Simulation summary

With DFT-HSE06, we obtain for Co substituting for La (Co_La) in hexagonal lanthana in No. 164 (charge +3, spin 5/2, about Cs symmetry, nucleus: Co with 4 O at 1.79 to 1.83 Å, part of the defect and with the most spin) (remark: not checked against measurements; a lower, rearranged state exists) a quadrupolar coupling constant CQ of ⁵⁹Co of 62.0 MHz and an electric field gradient asymmetry parameter of 0.02.
With DLPNO-CCSD(T)/CBS//B3LYP-D4 plus ωB97M-V/SMD solvation, we obtain for the aqueous cleavage of the Si-Sb bond of SiF3-SbH2 (a cluster model of antimony-doped silicon) by HF (explicit solvation by 3 further H2O, 1 mol dm⁻³ etchant, by an associative mechanism) (remark: this method missed its lab check) a G(product complex) − G(separated reactants) at 25 °C of -69.4 kJ/mol.
With r²SCAN + Kubo-Greenwood on PBEsol geometries, we obtain for randomly placed Ru atoms on Al sites in RuAl (ruthenium aluminide) in No. 221 (6.1 per 100 lattice sites, i.e. 12% of the Al sublattice, ferromagnetic initialization, static lattice, directionally averaged, two-current model) (remark: spin mixing could raise it; some moments ended antiparallel, which may not be the lowest order; this functional tends to overestimate metals' moments) an electrical resistivity in the T → 0 limit of 45.5 μΩ·cm and a residual resistivity per unit defect concentration of 7.4 μΩ cm per % of sites.
With DFT-HSE06, we obtain for a complex of interstitial Cu and C substituting for O (Cu_i–C_O) in alpha-aluminum oxide (lowest-energy configuration for each charge state) (remark: the supercell may bias an open shell's anisotropy; not checked against measurements) a ΔEf (q = 0) at a hydrostatic volume change ΔV/V0 = -1.5% of 387 meV, a ΔEf (q = 0) at a hydrostatic volume change ΔV/V0 = +1.5% of -378 meV, a formation enthalpy change of the defect in charge state 0 with -2% equibiaxial strain in the (001) plane of 556 meV, a formation enthalpy change of the defect in charge state 0 with +2% equibiaxial strain in the (001) plane of -521 meV, a change in defect formation energy at -1% strain under uniaxial stress along [100] for charge state 0, most favorable orientation of 71 meV and a change in defect formation energy at +1% strain under uniaxial stress along [100] for charge state 0, most favorable orientation of -114 meV.
Calculations on Al/Cl co-substituted tetragonal ZrO2 of space group P42/nmc, with Al on 3.12% of cation sites and Cl on 1.56% of anion sites (fully relaxed Zr31AlO63Cl supercell, one special quasi-random structure) with DFT (LDA) (remark: not checked against measurements) yield a one third of the trace of the optical dielectric tensor of 5.54.
Calculations on interstitial Au (Au_i) in wurtzite gallium nitride in No. 186 (charge 0, spin 1/2, about C1 symmetry, nucleus: N with 3 Ga at 1.92 to 1.95 Å and 1 Au at 2.04 Å, 2.7 Å from the atom with the most spin) with r²SCAN on HSE06 geometries yield an e²Qq/h (¹⁴N) of 1.51 MHz and a spin-up minus spin-down electron count in the atom's Voronoi cell of 0.115 electrons.
With PBE0-D3(BJ) on a saddle from the learned potential OrbMol-v2, we obtain for the formation of Cu(C2H5)I2 from CuI and CH3CH2I by gas-phase oxidative addition (remark: not checked against measurements; DFT didn't confirm this saddle; backside and radical paths weren't searched) a saddle-point electronic energy on the singlet PES relative to the reactant asymptote of -44.4 kJ/mol.
Calculations on the oxidation of the Ge-Ge bond in the GeH2(OH)-GeH3 cluster (a model for germanium) by H2O2 in the presence of F⁻ in aqueous medium (extra explicit H2O: 3, etchant: 1 M and preassociated, oxidation: single-step) with r²SCAN-D4/SMD//B3LYP-D4 (remark: this method missed its lab check; the change with temperature is unreliable; ωB97M-V's barriers for Ge and SiGe are far above those from measured etch rates) yield a log10(k_Eyring/s⁻¹) per bond at 80 °C with 1 mol/L pre-associated etchant of -1.6.
Calculations on a freestanding (111)-oriented monoclinic Hf0.5Zr0.5O2 (P21/c) thin film with a thickness of 6 cation layers (Hf and Zr in alternate planes, bare, doped with 1 La for Hf and 1 interstitial H per 49 Å² cell, dopants in the second cation layer) with r²SCAN on r²SCAN+rVV10 geometries (remark: the same calculation in r2SCAN+rVV10 missed its lab check) yield an E_seg vs. slab center (negative favors segregation) of -1.035 eV per La.
With transition-state theory on PBEsol, we obtain for a S adatom on Ru(10-10) (remark: the same calculation in r2SCAN+rVV10 missed its lab check on barriers) a per-path rate constant for hopping in the direction with the second-lowest barrier at 25 °C of 0.34 s⁻¹, a per-path rate constant for hopping in the direction with the second-lowest barrier at 100 °C of 150 s⁻¹, a per-path rate constant for hopping in the direction with the second-lowest barrier at 250 °C of 150000 s⁻¹ and a per-path rate constant for hopping in the direction with the second-lowest barrier at 400 °C of 6.7e+06 s⁻¹.
With DFT-HSE06, we obtain for an O vacancy near the interface of amorphous Al2O3 on bixbyite In2O3(001) (1.1 Å into the amorphous Al2O3 from interface 2, at a site bonded to 3 Al + 1 In) (remark: one site in one model; shallow levels aren't counted; a nearby site is lower; a lower state of another sort isn't counted; a lower structure may be missing) an energetically favoured charge state throughout the energy gap of In2O3 in the bixbyite structure of 2 e.
With PBE0-D3(BJ) on r²SCAN+rVV10 geometries, we obtain for the reaction Si-O + HCl → Si-Cl + H-O of one molecule with one Si-O bond in amorphous Al2SiO5 (lowest found in a search over such bonds) (remark: the same calculation in r2SCAN+rVV10 missed its lab check on reaction energies; a learned potential made the glass; the search is unsure in glasses with a metal) a reaction energy ΔE referenced to the isolated molecule and the bare glass, negative if favorable of -0.04 eV.
With r²SCAN on HSE06 geometries, we obtain for a complex of Ta substituting for Hf and Sc substituting for Hf (Ta_Hf–Sc_Hf) in ferroelectric orthorhombic hafnia (spin-1/2 center with charge -1 and roughly C1 symmetry) (remark: the electron may be partly the host's own) a net unpaired spin on all hafnium atoms combined of 0.08 electrons, a net unpaired spin on all oxygen atoms combined of 0.23 electrons, a net unpaired spin on all scandium atoms combined of 0.00 electrons and a net unpaired spin on all tantalum atoms combined of 0.68 electrons.
Calculations on an extra Nb atom in amorphous W2C (relaxed from the largest voids, mean over sites) with DFT-r2SCAN (remark: a learned potential made the glass) yield a Bader charge of Nb at the saddle point of the lowest-barrier hop of 1.18 e, a V_Bader(Nb) at the lowest-barrier saddle point of 13.4 Å^3, a magnetic moment of Nb at the saddle point of the lowest-barrier hop of 0 Bohr magnetons and a first-neighbor distance of Nb at the saddle of the hop with the lowest activation energy of 2.17 Å.
Calculations on the gas-phase dissociation Ni(OH)(hfac) → Ni(hfac) + OH (hfac: hexafluoroacetylacetonato) with PBE0-D3(BJ)//ωB97X-D3(BJ) (remark: not checked against measurements) yield an energy required to break the bond at T = 0 K of 3.34 eV.
With DFT-r2SCAN, we obtain for a complex of Si substituting for B and Si substituting for As (Si_B–Si_As) in c-boron arsenide (q = 0) (remark: such values missed their lab check; one k-point can split like atoms by about 0.3 eV) a mean initial-state As 3d binding energy shift of 3 atoms at 2.9 Å from the defect centre, relative to the pristine crystal of 0.15 eV, a mean initial-state As 3d binding energy shift of 5 atoms at 3.5 Å from the defect centre, relative to the pristine crystal of -0.06 eV and a mean initial-state As 3d binding energy shift of 3 atoms at 4.1 Å from the defect centre, relative to the pristine crystal of -0.13 eV.